Calculations on amorphous silicon tantalum aluminum oxide (Ta/(Si+Ta+Al) = 0.42, Al/(Si+Ta+Al) = 0.08) with HSE06 (remark: a learned potential made the glass) yield a theoretical E_g (with band tails) of 5.10 eV. With HSE06, we obtain for amorphous silicon tantalum oxide (Ta/(Si+Ta) = 0.26) (remark: a learned potential made the glass) a theoretical E_g (with band tails) of 5.40 eV. Calculations on amorphous Mg50Si24Al13Ta13 oxide with HSE06 (remark: a learned potential made the glass) yield a theoretical E_g (with band tails) of 5.19 eV. Calculations on amorphous SiSrMgON (17.4 at.% Si, 17.4 at.% Sr, 9.8 at.% Mg, 42.7 at.% O and 12.8 at.% N) with r²SCAN (remark: a learned potential made the glass) yield a theoretical E_g (with band tails) of 2.76 eV. With r²SCAN, we obtain for amorphous SiYAlON (18.2 at.% Si, 13.5 at.% Y, 7.9 at.% Al, 44.1 at.% O and 16.3 at.% N) (remark: a learned potential made the glass) a theoretical E_g (with band tails) of 3.61 eV. Calculations on amorphous lanthanum aluminum silicon titanium oxide (Al/(La+Al+Si+Ti) = 0.26, Si/(La+Al+Si+Ti) = 0.11, Ti/(La+Al+Si+Ti) = 0.09) with r²SCAN (remark: a learned potential made the glass) yield a theoretical E_g (with band tails) of 3.95 eV. With HSE06, we obtain for amorphous silicon tantalum oxide (Ta/(Si+Ta) = 0.36) (remark: a learned potential made the glass) a theoretical E_g (with band tails) of 5.26 eV. Calculations on amorphous SiTaYON (21.3 at.% Si, 9.5 at.% Ta, 2 at.% Y, 63.2 at.% O and 4 at.% N) with HSE06 (remark: a learned potential made the glass) yield a theoretical E_g (with band tails) of 4.28 eV. With HSE06, we obtain for amorphous aluminum tantalum silicon oxide (Ta/(Al+Ta+Si) = 0.4, Si/(Al+Ta+Si) = 0.15) (remark: a learned potential made the glass) a theoretical E_g (with band tails) of 5.04 eV. Calculations on amorphous silicon scandium magnesium oxide (Sc/(Si+Sc+Mg) = 0.29, Mg/(Si+Sc+Mg) = 0.14) with HSE06 (remark: a learned potential made the glass) yield a theoretical E_g (with band tails) of 5.61 eV. With HSE06, we obtain for amorphous magnesium silicon scandium oxide (Si/(Mg+Si+Sc) = 0.38, Sc/(Mg+Si+Sc) = 0.16) (remark: a learned potential made the glass) a theoretical E_g (with band tails) of 5.51 eV. Calculations on amorphous Si65Ta21La14 oxide with r²SCAN (remark: a learned potential made the glass) yield a theoretical E_g (with band tails) of 4.08 eV. With HSE06, we obtain for amorphous Si62Y22Sc16 oxide (remark: a learned potential made the glass) a theoretical E_g (with band tails) of 5.50 eV. Calculations on amorphous silicon strontium tantalum oxide (Sr/(Si+Sr+Ta) = 0.39, Ta/(Si+Sr+Ta) = 0.22) with HSE06 (remark: a learned potential made the glass) yield a theoretical E_g (with band tails) of 5.29 eV. With HSE06, we obtain for amorphous lanthanum silicon oxide (Si/(La+Si) = 0.49) (remark: a learned potential made the glass) a theoretical E_g (with band tails) of 5.71 eV. With HSE06, we obtain for amorphous aluminum magnesium silicon oxide (Mg/(Al+Mg+Si) = 0.36, Si/(Al+Mg+Si) = 0.19) (remark: a learned potential made the glass) a theoretical E_g (with band tails) of 4.99 eV.